Computed values

Task: estimate the PET-OMat-S (machine-learned potential) result for InGaAlP3 (space group No. 156).
Answer: single-crystal elastic constant C44 35.46 GPa, polycrystalline Poisson's ratio ν (Hill average) 0.262, Vickers hardness (empirical model) 6.055 GPa, longitudinal acoustic velocity (polycrystalline average) 5.784 km/s, shear sound speed (polycrystalline) 3.283 km/s and θD from the mean sound velocity 384.1 K

Q: What does PBE give for SnPbGe2 (space group P-4m2)?
A: The single-crystal elastic constant C44 is 28.77 GPa, the polycrystalline Poisson's ratio ν (Hill average) is 0.268, the longitudinal acoustic velocity (polycrystalline average) is 3.343 km/s, the shear sound speed (polycrystalline) is 1.882 km/s and the θD from the mean sound velocity is 196.9 K.

Task: estimate the PET-OMAD-S (machine-learned potential) result for Pb2CdSeTe2 (space group No. 156) (external pressure of 3 GPa).
Answer: single-crystal elastic constant C44 38.02 GPa, polycrystalline Poisson's ratio ν (Hill average) 0.323, longitudinal acoustic velocity (polycrystalline average) 3.313 km/s, shear sound speed (polycrystalline) 1.693 km/s and θD from the mean sound velocity 186.4 K

Task: estimate the MACE-MPA-0 (machine-learned potential) result for BeCuO2 (space group No. 122).
Answer: single-crystal elastic constant C44 74.91 GPa, polycrystalline Poisson's ratio ν (Hill average) 0.344, longitudinal acoustic velocity (polycrystalline average) 6.732 km/s, shear sound speed (polycrystalline) 3.281 km/s and θD from the mean sound velocity 527.9 K